Computed values

formula; symmetry; case; method; remark; result
Zr₄GaC₃; P6₃/mmc, #194; -; r2SCAN; -; volume per atom 15 Å³ per atom
koutekite (Cu₅As₂); -; (121) facet; r2SCAN; perhaps lowered by a distortion; specific surface energy 0.5 J/m^2
CaTi₂O₄; Cmcm, #63; -; PBEsol; -; "calculated density 4.52 g/cm^3; energy relative to the most stable decomposition products 25 meV atom⁻¹; Fermi-level density of states 0.36 per eV per atom"
Mg3CdO4; P-43m; -; HSE06; -; calculated energy gap 3.6 eV